First-principles data

compound; symmetry; case; theory; result; measured
NbSnSb; Fmmm; -; PBEsol+DMFT at 600 K with a fixed double counting; magnetic-ion character at the poorer band edge in DMFT, set to 0 if gapless or if a wide band determines the gap 0.00 %; -
NiCr2S4; C2/m; -; hybrid DFT (HSE06); theoretical smallest direct band-gap energy Eg,dir 1.64 eV; -
Co3Si5; C2/m; -; DFT (r2SCAN); theoretical energy gap 0.0 eV; -
Co7Ni; Fm-3m; double counting: fixed, bands: pbesol, kelvin: 600; PBEsol+DMFT at 600 K with a fixed double counting; magnetic-ion character at the poorer band edge in DMFT, set to 0 if gapless or if a wide band determines the gap 0.00 %; -
MnCo2Pt; Fm-3m; -; DFT (r2SCAN); "density ρ 11.77 g cm⁻³; E_compound − E_competing phases 222 meV/atom; E_coh 4.75 eV per atom; electronic density of states at the Fermi level N(EF) 0.62 per eV per atom"; -
BC2N; R3m; -; hybrid DFT (HSE06); theoretical energy gap 5.0 eV; BC2N (phase not stated): band gap = 2.0 eV
NiFeAl2S5; Pnma; -; r²SCAN+rVV10; "density ρ 3.29 g cm⁻³; E_compound − E_competing phases 42 meV/atom; E_coh 4.53 eV per atom"; -
Ba12Lu5Bi9O42; C2/m; -; r²SCANh; net magnetization 0.0 μB/atom; -
NiZrSe5; P2_1/m; -; r²SCAN+rVV10; formation energy -0.8 eV per atom; -
Ba3Mo2O7; I4/mmm; -; r²SCAN+rVV10; formation energy -2.8 eV per atom; -
SnSb2Se3S; Pmc2_1; -; r²SCAN+rVV10; formation energy -0.3 eV per atom; -
KCrVOS2; Imma; -; DFT (r2SCAN); volume per atom 18 A^3/atom; -